First-principles data

Task: estimate the rev-vdW-DF2 result for MoOCl4 adsorbed on Mo(321) precovered with 7.2 CH3 per nm² (1.11 nm² cell) (remark: this method missed its lab check on clean surfaces; the layer rearranges into a higher form than its reference, and a lower one may exist; it may split as it lands; the search may have missed a lower arrangement of the layer).
Answer: E_ads − E_ads(clean surface), positive if weaker 3.57 eV

Task: estimate the rev-vdW-DF2 result for CH3CHI on the Ru(0001) surface at a p-cymene precoverage of 0.6 molecules nm⁻² (1.59 nm² cell, cymene: p-cymene) (remark: this method missed its lab check on clean surfaces; the clean surface's cell may differ in width).
Answer: E_ads − E_ads(clean surface), positive if weaker 0.07 eV

Q: What does optB88-vdW//rev-vdW-DF2 give for atomic H adsorbed on Rh(111) precovered with 2.5 (MeCp) per nm² (1.57 nm² cell) (remark: the same calculation in rev-vdW-DF2 missed its lab check on clean surfaces; the clean surface's cell may differ in width)?
A: The E_ads − E_ads(clean surface), positive if weaker is 0.11 eV.

Task: estimate the RPBE//rev-vdW-DF2 result for CH3(ads) on Ir(211) with an initial acetylacetonate coverage of 1.6 per nm² (1.82 nm² cell, acac: acetylacetonate) (remark: the same calculation in rev-vdW-DF2 missed its lab check on clean surfaces; the layer has a lower arrangement that the search missed; the search may have missed a lower arrangement of the layer; the clean surface's cell may differ in width).
Answer: E_ads − E_ads(clean surface), positive if weaker 0.16 eV